DFT results

Q: What does r2SCAN+rVV10 give for a Br atom occupying a Cl lattice site in Na3CrCl6 in P-31c (site fraction 1/24)?
A: The total magnetic moment per cell is 12 μB and the max. atomic spin moment ms is 2.841 μB.

Q: What does HSE06 give for Ag substituting for Pb in a sheet of PbI2 (1 in 12) (remark: doubtful: the run may have ended in a false, metastable or unconverged electronic or spin state)?
A: The computed widest band gap in the vicinity of the Fermi level is 2.525 eV, the computed energy gap between occupied and unoccupied states is 0.734 eV and the max. atomic spin moment ms is 0.178 μB.

Q: What does HSE06 give for the (100) surface of In3GaAlSb5 in Imm2 (6.8 Å film)?
A: The computed band-gap energy is 0.54 eV.

Q: What does r2SCAN+D3(BJ)-ATM give for Pd7InSb2As2 (100) in C2/m (film 8.1 angstroms in thickness)?
A: The WF is 4.54 eV.

Q: What does PBEsol give for Cr4AuGaC2 (11-20) in P-6m2 (film 5.7 angstroms in thickness)?
A: The mean nearest-neighbour distance is 2.072 Å, the height difference between the highest and lowest nuclei in the film is 4.359 Å and the minimum interatomic distance is 1.869 Å.

Task: estimate the r2SCAN+rVV10 result for a sheet of thallous oxide in R-3m (1L).
Answer: hole conductivity effective mass (directional harmonic mean) 0.264 m_0

Task: estimate the PBEsol result for ZrTa2NbN4 (110) in P4mm (film 4.4 angstroms in thickness).
Answer: surface energy per unit area 1.43 J/m²

Task: estimate the optB86b-vdW result for a neutral Sb-on-Bi antisite in Na2BiSbTe4 in P2/m (32-atom cell).
Answer: computed widest band gap in the vicinity of the Fermi level 0.799 eV and computed energy gap between occupied and unoccupied states 0.799 eV

Q: What does r2SCAN0 give for a N atom occupying a S lattice site (site 3 of 5) in Rb4In2S5 in P-1 (N doping level: 5%)?
A: The computed widest band gap in the vicinity of the Fermi level is 3.633 eV, the computed energy gap between occupied and unoccupied states is 3.633 eV, the total magnetic moment per cell is 1 μB and the max. atomic spin moment ms is 0.621 μB.

Q: What does HSE06 give for Bi3InTe6 in Cmc21?
A: The computed minimum direct energy gap is 0.667 eV.

Q: What does PET-OMAD-S (machine-learned potential) give for In3P2As in C2?
A: The Voigt–Reuss–Hill shear modulus is 29.44 GPa, the isotropic Young's modulus in the Voigt–Reuss–Hill (VRH) scheme is 76.11 GPa, the Poisson's ratio νH in the Hill approximation is 0.293, the empirically estimated Vickers hardness is 4.445 GPa, the longitudinal wave velocity of the polycrystalline aggregate is 4.454 km/s and the isotropic aggregate VS is 2.411 km/s.

Task: estimate the r2SCAN result for Sr2AlGeAs in P21/m.
Answer: average As nearest-neighbor distance 2.366 Å

Task: estimate the r2SCAN result for Y3Ag3Si2Ge (10-10) in P-62m (film 18.1 angstroms in thickness).
Answer: mean nearest-neighbour distance 2.753 Å, height difference between the highest and lowest nuclei in the film 17.16 Å and minimum interatomic distance 2.644 Å

Task: estimate the HISS result for the (110) surface of Mg4Sc3Ag in P4/mmm (9.8 Å film).
Answer: WF 3.83 eV

Task: estimate the PET-OMAD-S (machine-learned potential) result for a neutral N vacancy (next to 3 Al and 1 Nb) in Nb3AlC2N2 in P3m1 (32-atom cell, from the pure elements).
Answer: energy of formation 3.57 eV

Q: What does HSE06 give for SnGe2N4 in I-42d?
A: The unit cell dimension a is 6.997 Å and the c-axis lattice parameter is 7.069 Å.

Q: What does vdW-DF-cx give for Sc4Ir2Si in R-3m (remark: doubtful: it includes the strain energy of another functional's geometry)?
A: The formation energy is -0.81 eV/atom.

Task: estimate the SG4 result for Y10In3Te3 in P-62m.
Answer: density of states within about 0.4 eV of the Fermi energy 0.824 states/eV per atom

Q: What does r2SCAN+SOC give for Ge substituting for Al in V7Al in R-3m (1 in 4)?
A: The density of states within about 0.4 eV of the Fermi energy is 1.236 states/eV per atom.

Task: estimate the r2SCAN result for copper gallium telluride in P3m1.
Answer: volume 27.6 Å³/atom

Task: estimate the LDA result for Ba2CdP2 (110) in Cmc21 (film 12.9 angstroms in thickness).
Answer: electron affinity 2.13 eV

Task: estimate the HSE06 result for a neutral Te-on-S antisite in Ca3STe2 in P63/mmc (36-atom cell, from the pure elements).
Answer: energy of formation 0.61 eV

Task: estimate the HSE06 result for a (001) film of Ir6NiGa5 (~13 Å thick ({110} of the parent cubic lattice), outermost Ga replaced by Cd) (remark: doubtful).
Answer: WF 4.72 eV

Task: estimate the PBEsol result for Sr2AuAg3Al4 in P-4m2.
Answer: density of states within about 0.4 eV of the Fermi energy 0.487 states/eV per atom

Q: What does HSE06 give for Ta2Nb2C3 in R-3m (remark: doubtful: it includes the strain energy of another functional's geometry)?
A: The formation energy is -0.71 eV/atom.

Task: estimate the TASK result for Ba2Mg3Ag in R-3m.
Answer: density of states within about 0.4 eV of the Fermi energy 0.735 states/eV per atom

Q: What does LDA give for the (100) surface of YCoSn in Pnma (7.2 Å film) (remark: doubtful: it includes the strain energy of another functional's geometry)?
A: The surface energy per unit area is 1.58 J/m².

Task: estimate the EAM (force field) result for Au4Cu (101) in I4/mmm (film 11.3 angstroms in thickness).
Answer: surface energy per unit area 1.62 J/m²
Experiment gives Cu0.2Au0.8 (alloy) a mean surface energy of 1.14 J/m² (1123 K).

Q: What does HSE06 give for the (001) surface of BaSnF6 in Fm-3m (9.1 Å film)?
A: The electron affinity is 2.87 eV.

Q: What does r2SCAN+SOC give for the (010) surface of LaScC in Pmmn (9.2 Å film) (remark: doubtful: it includes the strain energy of another functional's geometry)?
A: The surface energy per unit area is 0.91 J/m².

Q: What does PBEsol give for BaMg9Al3 in C2/m?
A: The density of states within about 0.4 eV of the Fermi energy is 0.423 states/eV per atom.

Task: estimate the r2SCAN+SOC result for ScCuSe2 (11-20) in P3m1 (film 7.8 angstroms in thickness) (remark: doubtful: it includes the strain energy of another functional's geometry).
Answer: surface energy per unit area 0.56 J/m²